Simulation summary

DFT-PBE gives Ba2TiTaO6 (Fm-3m) a formation energy of -3.1 eV/atom. PBE+U predicts that Au$_2$GdSr$_2$ (#58) has a formation energy of -0.6 eV/atom. SevenNet-0+D3(BJ) (machine-learned potential) predicts that ordered Cd$_{0.5}$Zn$_{0.5}$Cl$_2$ (#10) has a formation energy of -1.2 eV/atom. DFT-PBE predicts that CuSrOS (#47) has a formation energy of -1.2 eV/atom. DFT-PBEsol gives ordered CoGe$_{0.5}$Si$_{0.5}$ (#11) a formation energy of -0.4 eV/atom. SevenNet-l3i5 (machine-learned potential) gives ordered Ge$_{0.5}$Sn$_{0.5}$O$_2$ (#65) a formation energy of -1.6 eV/atom. DFT (r2SCAN) gives GeCuTe$_2$ (#123) (remark: doubtful: it includes the strain energy of another functional's geometry) a formation energy of 0.1 eV/atom. DFT (r2SCAN) predicts that beta-NaFeO2-type zinc germanium nitride (remark: doubtful: it includes the strain energy of another functional's geometry) has a formation energy of -0.4 eV/atom. DFT-PBE gives PbGe$_4$Se$_2$Te$_3$ (#107) a formation energy of -0.2 eV/atom. DFT (LDA) predicts that WGeSi (#99) has a formation energy of -0.2 eV/atom. DFT (r2SCAN) gives BiP3Se2Te4 (Imm2) (remark: doubtful: it includes the strain energy of another functional's geometry) a formation energy of 0.3 eV/atom. SCAN predicts that TaTiC$_2$ (#123) (remark: doubtful: it includes the strain energy of another functional's geometry) has a formation energy of -0.9 eV/atom. DFT (r2SCAN) gives Ta$_2$ScLuSe$_8$ (#8) (remark: doubtful: it includes the strain energy of another functional's geometry) a formation energy of -1.1 eV/atom. r2SCAN+D3(BJ) predicts that SbGaSe$_2$Te (#156) has a formation energy of -0.3 eV/atom. PET-OMAD-S (machine-learned potential) gives BiSbSTe$_2$ (#8) a formation energy of -0.2 eV/atom. PBE+D3(BJ) gives Cs$_2$SiSe$_4$ (#12) a formation energy of -0.9 eV/atom.